PET-MAD-S 1.6+D3(BJ) (machine-learned potential) gives ClLaTe (P6_3mc, No. 186) a formation energy from the elements of -2.26 eV per atom.
SevenNet-0 (machine-learned potential) predicts that O6Pb2SnZr (Pmm2, No. 25) has a formation energy from the elements of -1.95 eV per atom.
DFT-r2SCAN predicts that K2AgInCl6 (Fm-3m) has a formation energy from the elements of -1.60 eV per atom.
TPSS gives Pt2Bi (P4/nmm) (remark: doubtful: it includes the strain energy of another functional's geometry) a formation energy from the elements of -0.09 eV per atom.